First-principles data

We ran r²SCAN on Np2Pd2In (P4/mbm, No. 127) and found that its Np-site μ_spin magnitude (incl. SOC) is 3.49 μB.
When KBiPdCl6 (P312, No. 149) is calculated with r2SCAN+rVV10, the Pd-site μ_spin magnitude (incl. SOC) is 1.26 μB.
When BaBiRuO6 (P312, No. 149) is calculated with r²SCAN, the Ru-site μ_spin magnitude (incl. SOC) is 1.46 μB.
When CmTe2O5Br (I4/mmm, No. 139) is calculated with r2SCAN+rVV10, the Cm spin moment magnitude (with SOC) is 6.44 μB.
When Sr2Cu2TeO6Br2 (P21/c, No. 14) is calculated with r²SCAN, the Cu-site μ_spin magnitude (incl. SOC) is 0.62 μB.
We ran r2SCAN+U on LiScPu2O8 (Cmmm) and found that its Pu-site μ_spin magnitude (incl. SOC) is 1.82 μB.
When Ti2TaPtN (P4/mmm) is calculated with r²SCAN, the Ti-site μ_spin magnitude (incl. SOC) is 0.25 μB and the net spin magnetisation including spin-orbit coupling is 1.06 μB per formula unit.
We ran r²SCAN on Na3Np3ZrS8 (R-3m) and found that its Np-site μ_spin magnitude (incl. SOC) is 3.46 μB and its net spin magnetisation including spin-orbit coupling is 11.60 μB per formula unit.
When Cs2NpBr5Cl (I4mm, No. 107) is calculated with r2SCAN+U, the Np-site μ_spin magnitude (incl. SOC) is 2.76 μB.
When Ba3NpO6 (C2/m, No. 12) is calculated with r2SCAN+U, the Np-site μ_spin magnitude (incl. SOC) is 0.99 μB.
When UNiP2 (I4/mmm) is calculated with r²SCAN, the U-site μ_spin magnitude (incl. SOC) is 1.64 μB, the Ni-site μ_spin magnitude (incl. SOC) is 0.43 μB and the net spin magnetisation including spin-orbit coupling is 1.35 μB per formula unit.
We ran r²SCAN on VNiPt2 (P4/mmm, No. 123) and found that its V-site μ_spin magnitude (incl. SOC) is 1.54 μB, its Ni-site μ_spin magnitude (incl. SOC) is 0.32 μB and its net spin magnetisation including spin-orbit coupling is 1.18 μB per formula unit.
We ran r2SCAN+U on CaUSi2O7 (C2, No. 5) and found that its U-site μ_spin magnitude (incl. SOC) is 1.58 μB and its net spin magnetisation including spin-orbit coupling is 1.88 μB per formula unit.
We ran r²SCAN on HfZrFe (C2/m, No. 12) and found that its Fe-site μ_spin magnitude (incl. SOC) is 1.54 μB.
We ran r²SCAN on TaCoIrAl (F-43m, No. 216) and found that its Co-site μ_spin magnitude (incl. SOC) is 1.71 μB, its Ir-site μ_spin magnitude (incl. SOC) is 0.22 μB and its net spin magnetisation including spin-orbit coupling is 1.99 μB per formula unit.
When CeTeSe (Immm) is calculated with r2SCAN+rVV10, the Ce-site μ_spin magnitude (incl. SOC) is 0.84 μB and the net spin magnetisation including spin-orbit coupling is 0.90 μB per formula unit.